First-principles data

radium magnesium osmium hydride (RaMg2OsH8) in P42/mmc, tetragonal, 189Os Mössbauer spectrum by DFT (r2SCAN) → quadrupole coupling (Os) -11.83 mm/s, field gradient Vzz (Os) -16.6 ×10²¹ V/m², field gradient's asymmetry (Os) 0.00
calcium copper scandium selenide (CaCuScSe3) in P21/m, monoclinic by GW (G0W0@r2SCAN) → calculated least direct gap 1.61 eV, calculated band gap with spin-orbit coupling 1.58 eV, calculated least direct gap with spin-orbit coupling 1.59 eV
yttrium copper telluride (YCuTe2) in P3m1, trigonal, zirconium atom occupying an yttrium lattice site (ZrY) by DD-RSH-CAM → transition level above valence band (+1/0) 0.64 eV, transition level below conduction band (+1/0) 0.56 eV
BaSr2MgSi2O8 in P-3m1, trigonal, cobalt atom occupying a magnesium lattice site (CoMg), under the most favorable growth conditions for the defect by r2SCAN with HSE06 band edges (remark: further charges may be stable) → formation energy with Fermi level in mid gap 0.28 eV